{"formula": "bixbyite In2O3(111) with a bridging hydroxyl coverage of 3.4 OH/nm²", "case": "reaction OH* + NH3 → NH2* + H2O (surface group's replacement), 1.78 nm² slab cell", "xc": "r2SCAN+rVV10", "transition-state interatomic distance of the H–O bond made in the reaction [Å]": 0.98, "transition-state interatomic distance of the In–N bond made in the reaction [Å]": 2.20, "TS bond length of the N–H bond that is cleaved [Å]": 1.92, "transition-state interatomic distance of the In–O bond broken in the reaction, smaller of two values [Å]": 2.59, "R(In-O) in the transition-state geometry, longer of the two bonds broken [Å]": 4.73, "lower bound on the TS imaginary frequency [cm-1]": 129}
{"formula": "Si(100)-(2×1), with one H on each dimer atom", "case": "reaction Si-H* + PO(OMe)3 → Si-PO(OMe)2* + MeOH (ligand exchange on a hydrogen-ended surface), 1.18 nm² cell", "xc": "r2SCAN+rVV10", "TS bond length of the new H-O bond [Å]": 1.03, "TS bond length of the new P-Si bond [Å]": 2.97, "TS bond length of the scissile Si-H bond [Å]": 2.09, "TS bond length of the scissile P-O bond [Å]": 1.84, "TS imaginary frequency (lower bound) [cm-1]": 243}